Simulation summary

At the r²SCAN ΔSCF on r²SCAN+rVV10 geometries level, a surface Si atom (bonded to Cl and 2 Ge, and to O of the adsorbate; 1.7 Å below the adsorbate-free surface's top heavy atom) beside adsorbed atomic O on Si₀.₅Ge₀.₅(100)-(2×1) slab whose dimer atoms each carry one Cl (coverage 0.82 per nm²) (remark: one random arrangement of the alloy; a bond of the surface opens) shows a core-level Si 2p3/2 binding energy (from the vacuum level of the adsorbate-free surface, calibrated to one measured line) of 106.89 eV, a core-level Si 2p3/2 binding-energy shift (relative to the substrate's own line) of 1.59 eV, an initial-state part of the Si 2p3/2 shift (relative to the substrate's own line) of 1.00 eV and a final-state (screening) part of the Si 2p3/2 shift (relative to the substrate's own line) of 0.59 eV.
According to HSE06 ΔSCF on r²SCAN+rVV10 geometries, a surface Si atom (bonded to 3 N, and to O of the adsorbate; 0.2 Å below the adsorbate-free surface's top heavy atom) beside reacted AlMe2(OiPr) (split into Al (on N), 2 × CH3 (on Si) and C3H7O (on Si)) on pristine β-Si₃N₄(0001) (coverage 0.67 per nm²) (remark: its lab check passed, but had no case like this; the surface is metastable, as it has a lower form; other products may be lower) has a core-level Si 2p3/2 binding energy (from the vacuum level of the adsorbate-free surface, calibrated to one measured line) of 107.58 eV and a core-level Si 2p3/2 binding-energy shift (relative to the substrate's own line) of 0.77 eV.